First-principles data

crystal & space group & case & lab value & theory & remark & result \\
\hline
SnTiSe$_{4}$ & Pmn2$_{1}$, no. 31 & - & - & r2SCAN & - & average DOS within approximately ±0.4 eV of the Fermi level 0.301 states/eV per atom \\
ordered Hf$_{0.5}$Zr$_{0.5}$NiSn & R3m, no. 160 & - & - & PET-OMat-S (machine-learned potential) & - & volume 19.1 Å³ per atom \\
AgCuAl2 & R3m & - & - & EAM (force field) & - & bulk elastic modulus 110 GPa \\
MoW$_{2}$Ge$_{2}$Si$_{4}$ & Fmm2, no. 42 & - & - & r2SCAN+SOC & doubtful: it includes the strain energy of another functional's geometry & E$_{f}$ -0.19 eV atom⁻¹ \\
Ir$_{3}$Pa & P4/mmm, no. 123 & neutral vacancy on the iridium sublattice (site 1 of 2), 32-atom simulation cell, +2.4% equibiaxial strain parallel to (001) & - & PBEsol & - & mean outward relaxation of the nearest neighbours around the defect -0.019 Å; maximum host-atom displacement Δr$_{max}$ 0.096 Å \\
In2Ga2SbP3 & Fmm2 & - & - & SCAN & doubtful: it includes the strain energy of another functional's geometry & mixing enthalpy with respect to P$\bar{4}$m2 InGaSb$_{2}$ and P$\bar{4}$m2 InGaP$_{2}$ 37.94 meV/atom \\
Zr$_{2}$As$_{3}$Se & P4mm, no. 99 & - & - & PBEsol & - & average DOS within approximately ±0.4 eV of the Fermi level 0.247 states/eV per atom \\
GaLuO$_{3}$ & R3c, no. 161 & - & - & MACE-MPA-0 (machine-learned potential) & - & elastic stiffness c44 64.47 GPa; highest zone-center phonon frequency of the computed cell 615.5 cm⁻¹; ν$_{VRH}$ 0.308; aggregate compressional wave velocity V$_{P}$ 5.351 km s⁻¹; v$_{t}$ (polycrystal) 2.820 km s⁻¹; elastic-constant Debye temperature T$_{D}$ 414.9 K \\
Ti$_{5}$C$_{2}$N$_{3}$ & C2/m, no. 12 & (1 0 0) surface plane, t$_{film}$ = 13.4 Å & - & PET-MAD-S 1.6 (machine-learned potential) & - & surface formation energy 2.12 J/m^2 \\
CoAs & Pnma & (010) surface, 3.4 Å film & - & PW91 & - & average DOS within approximately ±0.4 eV of the Fermi level 0.730 states/eV per atom \\
YAlN2 & P3m1 & (11-20) surface, 3.5 Å film & - & PET-MAD-S 1.6+D3(BJ) (machine-learned potential) & - & surface formation energy 1.15 J/m^2 \\
ordered Mg$_{0.75}$Zn$_{0.25}$O & P$\bar{4}$2m, no. 111 & neutral vacancy on the zinc sublattice, 32-atom simulation cell, -1% equibiaxial strain parallel to (001) & - & PBE & - & net spin magnetisation per cell 2 μB; highest spin moment of any atom 0.304 μB \\
ordered MoSe$_{0.5}$Te$_{1.5}$ & P3m1, no. 156 & bromine atom occupying a tellurium lattice site (site 1 of 3), 1 out of 12 & - & LDA & doubtful: it includes the strain energy of another functional's geometry & ΔE$_{sub}$ 0.23 eV \\
SnTiSr$_{2}$O$_{6}$ & Fm$\bar{3}$m, no. 225 & - & - & PBEsol & - & volume 12.6 Å³ per atom \\
CuSe$_{2}$ & Pnnm, no. 58 & (0 1 0) surface plane, t$_{film}$ = 15.6 Å & - & PBE & - & mean NN distance 2.433 Å; film thickness t from the outermost nuclear positions 14.03 Å; min. internuclear distance 2.363 Å \\
CuNaSe & P4/nmm, no. 129 & (1 0 0) surface plane, t$_{film}$ = 6.0 Å & - & MACE-MPA-0 (machine-learned potential) & - & surface formation energy 0.35 J/m^2 \\
Ge & - & (1 1 1) surface plane, slab thickness 16.6 Å, H-passivated & - & r2SCAN & - & electron affinity (EA) 4.12 eV \\
Li2NbBiO6 & R-3 & (11-20) surface, 7.9 Å film & - & PBE & - & electron affinity (EA) 6.10 eV \\
ordered Hf$_{0.25}$Zr$_{0.25}$Ti$_{0.5}$Si$_{2}$ & Cm, no. 8 & - & - & PBE & - & average DOS within approximately ±0.4 eV of the Fermi level 0.281 states/eV per atom \\
alpha-cristobalite SiO2 & P43212 & (100) surface, 5.1 Å film & SiO2 (amorphous): ionisation energy 9.4 eV & LAK & - & E$_{vac}$ − E$_{VBM}$ 9.00 eV \\
w-BN & P63mc & neutral N interstitial, 36-atom cell, B-rich & - & PBEsol & - & E$_{f}$ 11.39 eV \\
VLi$_{6}$Br$_{4}$Cl$_{4}$ & I4/mmm, no. 139 & - & - & PBE & - & magnetization M 0.20 μB per atom \\
Al$_{3}$MnNi$_{4}$ & Im$\bar{3}$m, no. 229 & - & - & PBEsol & not the ground state & average DOS within approximately ±0.4 eV of the Fermi level 0.594 states/eV per atom; spin polarization near E$_{F}$ -25.57 %; Voigt–Reuss–Hill shear modulus 71.75 GPa; Young's modulus (Voigt–Reuss–Hill average) 189.3 GPa; highest zone-center phonon frequency of the computed cell 363.8 cm⁻¹; highest spin moment of any atom 3.082 μB \\
ordered In$_{0.25}$Al$_{0.75}$As & Amm2, no. 38 & - & - & PBEsol & doubtful: the result may have an error that comes from the set-up or the analysis & average electron effective mass 0.15 m_e \\
Fe$_{5}$Mn & P2/m, no. 10 & (1 0 0) surface plane, t$_{film}$ = 7.2 Å & - & PBEsol & doubtful & calculated energy band gap 0.00 eV \\
Mg2ZnO3 & C2/m & (100) surface, 19.2 Å film & - & PBE+D3(BJ) & - & electron affinity (EA) 2.87 eV \\
rock-salt SnSe & Fm-3m & Ag substituting for Sn, 1 in 16 & - & PBE & - & ΔE$_{sub}$ 0.69 eV \\
Al$_{2}$NiRu & P4/mmm, no. 123 & (1 1 0) surface plane, t$_{film}$ = 4.2 Å & - & PBEsol & - & average DOS within approximately ±0.2 eV of the Fermi level 0.847 states/eV per atom \\
InLi$_{4}$Na$_{2}$Sb & R$\bar{3}$m, no. 166 & (10$\bar{1}$0) surface plane, t$_{film}$ = 6.9 Å & - & PBEsol & - & average DOS within approximately ±0.2 eV of the Fermi level 0.410 states/eV per atom \\
FeSe & P6$_{3}$mc, no. 186 & (10$\bar{1}$0) surface plane, t$_{film}$ = 13.5 Å & - & LDA & not the ground state & calculated energy band gap 0.00 eV \\
2H-SiC & P6$_{3}$mc, no. 186 & - & a = 3.082, c = 5.039 Å (α, hexagonal) & PBEsol & - & lattice constant a 3.081 Å; lattice parameter c 5.057 Å \\
Ta2W2Mo3 & C2/m & (110) surface, 13.1 Å film & - & PET-OMAD-S (machine-learned potential) & - & surface formation energy 3.38 J/m^2 \\